compound, symmetry, case, functional, remark, result
cyclo[C(CCH)CHCHCHCHCH] surface species on molybdenum (110), -, -, optB88-vdW//rev-vdW-DF2, the same calculation in rev-vdW-DF2 missed its lab check on binding energies, harmonic free energy of adsorption at 10 Pa (200 °C) -3.79 eV; harmonic free energy of adsorption at 10 Pa (300 °C) -3.48 eV; harmonic free energy of adsorption at 10 Pa (400 °C) -3.17 eV
AlFI(a) → AlI(a) + F(a) on the Al-terminated (110) face of Al3Ta, -, -, RPBE//rev-vdW-DF2, -, activation barrier from the adsorbed reactant 0.63 eV
ZnO (zinc oxide), -, -, HSE06, -, distance from O to Zn (the 3 nearest Zn) 1.98 Å; stretching force constant between O and Zn (the 3 nearest Zn) 5.6 eV/Å²; distance from O to Zn (the 4th nearest Zn) 1.99 Å; stretching force constant between O and Zn (the 4th nearest Zn) 5.2 eV/Å²
gas-phase dissociative ionization e⁻ + Mo(CO)(CNMe) → Mo(CNMe) + CO⁺ + 2 e⁻, -, CNMe: methyl isocyanide, B2GP-PLYP-D3(BJ)//ωB97X-D3(BJ), not checked against measurements; a ground state's spin is unsure; spin-contaminated, thermochemical threshold energy at 0 K 15.96 eV
ferroelectric Pca2_1 Hf0.5Zr0.5O2(001) film sandwiched between Mo(110) electrodes under short-circuit conditions, -, "8 cation planes thick, ordered alloy, bcc Mo strained to fit the film, abrupt single-domain model, polarization counted from cubic fluorite, with 1/6 O added for each outermost cation at its top interface, polarized away from the top interface, planes counted from the interface that the polarization points away from", r²SCAN+rVV10, not checked against measurements, out-of-plane polar cation-anion offset in cation plane 2 0.28 Å; out-of-plane polar cation-anion offset in cation plane 3 0.29 Å; out-of-plane polar cation-anion offset in cation plane 4 0.30 Å; out-of-plane polar cation-anion offset in cation plane 5 0.30 Å; out-of-plane polar cation-anion offset in cation plane 6 0.30 Å; out-of-plane polar cation-anion offset in cation plane 7 0.30 Å
"a 4-atom Ru cluster on bare WC(0001), ending in W", -, lowest heaped or upright form, r²SCAN+rVV10, -, shortest Ru-Ru distance within the cluster 2.53 Å; shortest distance to a surface W atom 2.51 Å; net Bader charge on the cluster -1.17 e; net Hirshfeld spin moment on the cluster 3.0 μB; adhesion energy against the free cluster frozen in this shape (positive if bound) 12.57 eV
β-Si3N4(0001) functionalized with NH2 at 6.0/nm² and NH at 6.0/nm², -, "band of the N-H stretch of weakly hydrogen-bonded NH bonded to two Si (one mode per cell) at the reacting site after the step N-H* + Si(nPr)Cl3 → N-Si(nPr)Cl2* + HCl, 1.5 nm² cell", rev-vdW-DF2, the product may have lower forms, mean length of the stretching bonds 1.028 Å
4H-silicon carbide, -, "Co_Si defect, on the hexagonal site of Si, net spin 3 μB at charge 0 and 4 μB at charge -1, in a metastable form at charge 0", DD-r²SCAN, the spin is unsure; such values missed their lab check, vertical emission energy if radiative (electron capture at charge 0) 2.21 eV; vertical photoionization energy (electron release from charge -1) 2.79 eV; vertical emission energy if radiative (hole capture at charge -1) 0.71 eV; vertical photoionization energy (hole release from charge 0) 1.29 eV
Ir(acac)(CO)2 adsorbed on Si-terminated IrSi(011) (axes b < a < c) precovered with 6.4 Cl per nm², -, "1.57 nm² cell, acac: acetylacetonate", r²SCAN+rVV10//rev-vdW-DF2, "the same calculation in rev-vdW-DF2 missed its lab check on clean surfaces; the surface itself rearranges; the layer rearranges into a higher form than its reference, and a lower one may exist", adsorption energy (negative if bound) -1.65 eV; change in adsorption energy from the clean surface (positive if weaker) 1.69 eV
InGaZnO4 quenched into the amorphous state at 3 K ps⁻¹, -, "O atom (bonded to 1 In and 2 Ga; 3.27 Å from the defect) at interstitial H (charge +1; as a hydroxyl; nearest metals Zn at 2.3 Å, In at 2.7 Å, In at 2.7 Å, In at 2.8 Å and Zn at 3.0 Å)", HSE06 on r²SCAN geometries, such values missed their lab check; a learned potential made the glass, quadrupole coupling C_Q of ¹⁷O 5.08 MHz
zinc-blende GeSi, F-43m, Rh on Ge's site, HSE06, -, "distance from the Rh atom to its nearest neighbour, Si (charge 0) 2.30 Å; displacement of the Rh atom from the lattice site (charge 0) 0.11 Å; distance from the Rh atom to its nearest neighbour, Si (charge -1) 2.26 Å; displacement of the Rh atom from the lattice site (charge -1) 0.30 Å"
octafluorocyclobutane adsorbed on bare NiAl(110), -, "coverage 1.08 per nm², intact", r²SCAN+rVV10, -, net Bader charge on the adsorbate -0.08 e; work function change on adsorption -0.12 eV
BN, F-43m, "vacancy of B, charge -3", r²SCAN, such values missed their lab check, initial-state N 1s binding-energy shift from the perfect crystal (mean over 4 atoms 1.7 Å from the defect's centre) -4.48 eV
silicon nitride wet-etch step in which H2O cleaves the Si-N bond of the model cluster Si(NH2)2F-NHSiH3 in aqueous solution, -, "1 further explicit water, in pure water, associative path", r²SCAN-D4/SMD//B3LYP-D4, this method missed its lab check; the change with temperature is unreliable; ωB97M-V's Si-N barriers are far below those from measured etch rates, "log10 of the Eyring rate per bond in s⁻¹ (80 °C, in pure water) 3.3; log10 of the Eyring rate per bond in s⁻¹ (160 °C, in pure water) 3.5"
SiClOH* dissociation to OH* + SiCl* on Mo3Si(110)-Si, -, -, harmonic transition-state theory on optB88-vdW//rev-vdW-DF2, the same calculation in rev-vdW-DF2 missed its lab check on barriers, "log10 of the forward rate constant in s⁻¹ (200 °C) 8.3; log10 of the forward rate constant in s⁻¹ (300 °C) 9.1; log10 of the forward rate constant in s⁻¹ (400 °C) 9.7; log10 of the backward rate constant in s⁻¹ (300 °C, per site at unit coverages) 10.0"
wurtzite phase of bulk Al0.67Sc0.33N, -, "ordered alloy with zigzag chains of the rarer cation, at +2% biaxial strain in its (0001) plane", r²SCAN+rVV10, not checked against measurements, spontaneous polarization normal to (0001) (counted from the layered hexagonal structure) 91.0 μC/cm²
ZnO (space group P6_3mc) doped with 8.8×10²⁰ cm⁻³ of Ge replacing 2.08% of the Zn atoms, -, "periodic array of neutral dopants, at the undoped r2SCAN lattice, no spin-orbit coupling", TASK on r²SCAN geometries, the same calculation in HSE06 missed its lab check, rise of the absorption edge (undoped host with as many electrons in rigid bands) 1.584 eV; optical effective mass (undoped host with as many electrons in rigid bands) 0.506 m_e; unscreened plasma energy (undoped host with as many electrons in rigid bands) 2.19 eV
the reaction CH3CCHC(CH3)O* → CH3CCHCCH3* + O* on Al/Sc-terminated Al3Sc(111), -, -, harmonic transition-state theory on rev-vdW-DF2, this method missed its lab check on barriers, "log10 of the forward rate constant in s⁻¹ (200 °C) 7.4; log10 of the forward rate constant in s⁻¹ (300 °C) 8.4; log10 of the forward rate constant in s⁻¹ (400 °C) 9.1; log10 of the backward rate constant in s⁻¹ (300 °C, per site at unit coverages) -6.9"
the gas-phase reaction Ni(dmamp)2 + H2 → NiH(dmamp) + Hdmamp, -, dmamp: 1-dimethylamino-2-methyl-2-propoxo, ωB97M-V//PBE0-D3(BJ), not checked against measurements; the saddle lies below the separated products; a ground state's spin is unsure; spin-contaminated; the products need a change of spin; oxidative addition wasn't searched, "activation enthalpy at 298 K (one step, from separated reactants) 128.9 kJ/mol; Gibbs energy of activation at 298 K and 1 bar (one step, from separated reactants) 161 kJ/mol; Gibbs energy of activation at 500 K and 1 bar (one step, from separated reactants) 184 kJ/mol; Gibbs energy of activation at 700 K and 1 bar (one step, from separated reactants) 208 kJ/mol"
a random zinc-blende Ga0.75Al0.25As alloy, -, -, r²SCAN, -, lattice constant a 5.672 Å; mean Al-As bond length 2.456 Å; mean As-Ga bond length 2.456 Å
"6.25 cat% Al-doped t-HfO2 (P42/nmc) with charge-compensating vacancies on 1.56% of the oxygen sites and dopants filling, one after another, neighboring cation layers normal to the polar-phase b axis", -, "stress-free, Hf30Al2O63 cell", LDA, "not checked against measurements; the cell is held, and may deform if free", mean optical permittivity 5.09
"surface reaction CH3OH_ads → CH3O_ads + H_ads on NiSi(111), Ni/Si termination", -, -, harmonic transition-state theory on optB88-vdW//rev-vdW-DF2, the same calculation in rev-vdW-DF2 missed its lab check on barriers, "log10 of the forward rate constant in s⁻¹ (200 °C) 11.6; log10 of the forward rate constant in s⁻¹ (300 °C) 11.8; log10 of the forward rate constant in s⁻¹ (400 °C) 11.9; log10 of the backward rate constant in s⁻¹ (300 °C, per site at unit coverages) -1.7; log10 of the reaction probability per collision from the gas (300 °C) 0.0"
Hf, P63/mmc, I1 stacking fault on (0001), r²SCAN, not checked against measurements, fault energy 201 mJ/m²; fault energy before relaxation 206 mJ/m²
a-SiO2 slab with 4.1 surface OH per nm², -, "(cyclopentadienyl)tris(dimethylamido)hafnium adsorbed on a full inhibitor layer of butyl(dimethylamino)dimethylsilane (bound by SiMe2(nBu)(NMe2) + H* → SiC6H15* + C2H7N; 2.1 per nm²), 1.45 nm² cell, gas at 10 Pa", transition-state theory on r²SCAN+rVV10, not checked against measurements; one patch of a glass that a learned potential made; the slab has a lower form; with estimated vibrations, "log10 of the equilibrium fractional coverage by the intact molecule, ignoring reactions (250 °C) -8.8"